{"compound": "ScNiAs₂", "space_group": "P4/nmm", "method": "r2SCAN", "4p-projected electron count per As site in the occupied bands": 3.7, "normalized first moment of the occupied As 4p projected density of states about EF [eV]": -3.98}
{"compound": "CaPtAl₂Si", "space_group": "I4mm", "method": "r2SCAN", "5d-projected electron count per Pt site in the occupied bands": 9.1, "normalized first moment of the occupied Pt 5d projected density of states about EF [eV]": -4.12, "3p-projected electron count per Al site in the occupied bands": 2.2, "normalized first moment of the occupied Al 3p projected density of states about EF [eV]": -4.07, "3p-projected electron count per Si site in the occupied bands": 3.4, "normalized first moment of the occupied Si 3p projected density of states about EF [eV]": -3.09}